First-principles data

[DFT-r2SCAN] C diffusion along the Σ11 (332)[1-10] symmetric tilt grain boundary in fcc Cu (remark: this method missed its lab check): E_segr vs the solute in its ground-state site in bulk Cu (<0 = bound) = -0.93 eV
[r²SCAN+rVV10] hydroxylated monoclinic ZrO2(-111), with 4.5 bridging OH per nm², F atom (bonded to Cl; accepting an H bond from O) of intact adsorbed ClF3, coverage 0.75 per nm² (remark: at best metastable, as a reacted form is lower): interatomic distance between bonded F and Cl atoms = 1.75 angstrom, d(H···A) of the H-bond accepted from O = 1.78 angstrom, perpendicular height above the outermost heavy atom of the adsorbate-free substrate = 1.2 angstrom
[r²SCAN + transition-state theory] an O vacancy in amorphous In-Zn oxide (In:Zn = 1:2), mean over sites (remark: a learned potential made the glass; not checked against measurements): log10 of the vacancy hop rate (s⁻¹), lowest-barrier hop, charge state +2, 100 °C = 6.1, log10 of the vacancy hop rate (s⁻¹), lowest-barrier hop, charge state +2, 250 °C = 8.1, log10 of the vacancy hop rate (s⁻¹), lowest-barrier hop, charge state +2, 400 °C = 9.2
[DFT-r2SCAN] cubic SiC [F-43m, No. 216], substitutional Ti on the Si site at the Si-core 90° Shockley partial, Burgers vector 1/6⟨112⟩, line along ⟨110⟩, glide plane (111), core structure: glide set, with the double-period reconstruction, one defect per 12.3 Å of line (remark: this method missed its lab check in Si): E_b to the dislocation (E_b > 0 attractive), E_F − E_VBM = 0.52 eV = 1.24 eV, E_b to the dislocation (E_b > 0 attractive), E_F − E_VBM = 1.72 eV = 0.83 eV
[DD-r²SCAN] hexagonal La2O3, zirconium–vacancy defect pair (Zr(La)–V(O)), in its lowest form at each charge (remark: its two charges lie on unlike sites or axes; not checked against measurements): (2+/1+) thermodynamic transition level above the valence band edge = 4.70 eV, pressure coefficient of ε(+2/+1) − E_V = 29 meV/GPa, pressure coefficient of the (+2/+1) transition level relative to the conduction band, as depth below the CBM = -26 meV/GPa
[DFT-r2SCAN] a-InZnO (In:Zn = 1:5), Zn atom (neighbours O at 1.95, 1.95, 1.98 and 2.17 Å; nearest metal Zn at 2.86 Å; 2.96 Å from the defect) at interstitial H (charge +1; as a hydroxyl; nearest metals Zn at 2.4 Å, Zn at 2.5 Å, Zn at 2.5 Å, Zn at 2.6 Å and In at 2.7 Å) (remark: such values missed their lab check; a learned potential made the glass): ⁶⁷Zn quadrupolar coupling constant C_Q = 15.6 MHz, quadrupolar asymmetry parameter η_Q = 0.56
[r²SCAN on HSE06 geometries] α-Al2O3, calcium–chlorine defect pair (Ca(Al)–Cl(O)), charge +1, spin 1/2, about C1 symmetry, nucleus: Al with 6 O at 1.78 to 2.22 Å, 2.22 Å from the atom with the most spin (remark: the isotropic part lacks core polarization): isotropic component of the aluminum-27 hyperfine interaction = -17.6 MHz, axial part b of the aluminum-27 hyperfine interaction (A∥ = A_iso + 2b) = 0.37 MHz
[r²SCAN + one-dimensional multiphonon theory with HSE06 coupling] diamond cubic Si [Fd-3m, No. 227], nitrogen–nickel defect pair (N(Si)–Ni(i)), net spin 1 μB at charge 0 and 0 μB at charge -1 (remark: from an extrapolated curve; other routes probably dominate; such values missed their lab check badly, and real capture can be far faster): σ_n (direct multiphonon, 300 K, q = 0) = 5.8e-19 cm², hole capture cross-section σ_p at 300 K via direct multiphonon emission, defect charge q = -1 before capture = 7.1e-15 cm²